DFT results

formula, symmetry, system, measured, method, remark, result
Cd2ZnSe3, P3m1, +0.75% biaxial strain parallel to (11-20), -, Stillinger-Weber (force field), -, "energy relative to the unstrained cell 0.993 meV/atom; mean in-plane stress, positive in tension 0.819 GPa"
NbCrGe, P-62m, +4.5% axial strain in the [0001] direction, -, PET-MAD-S 1.6 (machine-learned potential), -, "energy relative to the unstrained cell 17.89 meV/atom; uniaxial stress, positive in tension 8.184 GPa"
Cu3Bi2PS6, P-3m1, -, -, MACE-MPA-0 (machine-learned potential), -, lowest optical phonon at the zone centre (negative if imaginary) -226.6 cm⁻¹
BaCr2Si2O8, P-3m1, -, -, PBE+U, -, volume 16.3 Å³ per atom
InCu7O4, C2/m, +0.5% axial strain in the [001] direction, -, GGA-PBE, -, "hole mass (harmonic mean over directions) 1.486 m_e; energy relative to the unstrained cell 0.024 meV/atom; uniaxial stress, positive in tension 0.103 GPa"
RuCo2PtSi8, P2/m, -, -, DFT-LDA, doubtful: it includes the strain energy of another functional's geometry, formation energy -0.51 eV per atom
Nb8C3N5, Amm2, +0.75% uniaxial strain along [010], -, MACE-MPA-0 (machine-learned potential), -, volume 11.2 Å³ per atom
Ta3V7Ge6, P-62m, +4.5% biaxial strain parallel to (10-10), -, optB86b-vdW, -, computed band gap 0.00 eV
Sn2GeSi7, Cm, +1% biaxial strain in the (010) plane, -, HSE06@PBE, -, computed band gap 0.77 eV
hexagonal cadmium monosulfide, -, +1% biaxial strain parallel to (10-10), -, Stillinger-Weber (force field), -, "energy relative to the unstrained cell 2.039 meV/atom; mean in-plane stress, positive in tension 1.291 GPa"
Ni2AsBr, P-6m2, under an applied pressure of 15 GPa, -, r²SCAN, doubtful: it relaxed to a cell whose proportions differ from the given one's by over 8%, density of states within about 0.2 eV of the Fermi level 0.627 states/eV per atom; mean Fermi velocity 3.653 10⁵ m/s
trimagnesium diphosphide, P-3m1, -, "Mg3P2 (cubic, Ia-3): formation enthalpy = -0.966 eV/atom", GGA-PBEsol, -, formation energy -0.65 eV per atom
NaAu3S2, C2/m, -, -, r²SCAN, -, density 8.049 g/cm³; mean distance to the nearest neighbour 2.412 Å; lattice constant a 16.99 Å; lattice constant b 4.408 Å; lattice constant c 8.309 Å; β of the conventional cell 116.0 °
SnSi2Ge3, Imm2, -0.5% axial strain in the [001] direction, -, SevenNet-0 (machine-learned potential), -, volume 24.0 Å³ per atom
InOH, Fddd, on the lattice of InOF, -, GGA-PBE, -, mean distance to the nearest neighbour 2.111 Å; mean distance from the H site to its 2 nearest neighbours 2.073 Å
hcp gold, -, -, -, SCAN, -, density of states within about 0.2 eV of the Fermi level 0.289 states/eV per atom; mean Fermi velocity 13.46 10⁵ m/s